{"compound": "wurtzite GaN", "space_group": "P63mc", "system": "Al on Ga's site next to Ca on Ga's site, charge 0, spin 1/2, about C1 symmetry, nucleus: Ga with 4 N at 1.93 to 1.95 Å, 3.38 Å from the atom with the most spin", "method": "PBEsol on HSE06 geometries", "remark": "the isotropic part lacks core polarization", "⁶⁹Ga isotropic hyperfine coupling [MHz]": -14.8, "anisotropic part (A∥ − a_iso)/2 of the ⁶⁹Ga hyperfine interaction [MHz]": 0.57}